r2SCAN run on InGaZnO4 (amorphous, low density, 4.75 g/cm³), O atom (neighbours In at 2.07 Å (which has 5 O), In at 2.15 Å (6 O), In at 2.17 Å (4 O), In at 2.27 Å (6 O); 2.79 Å from the defect) at an O vacancy (charge +1; the missing O was bonded to 3 In; nearest metals In at 2.0 Å, In at 2.2 Å, In at 2.3 Å, Ga at 3.3 Å and Ga at 3.7 Å) (remark: a learned potential made the glass; this form is never the stable one in HSE06) finished: net s spin on the atom (in its PAW sphere) = 0.009 electrons, net p spin on the atom (in its PAW sphere) = 0.078 electrons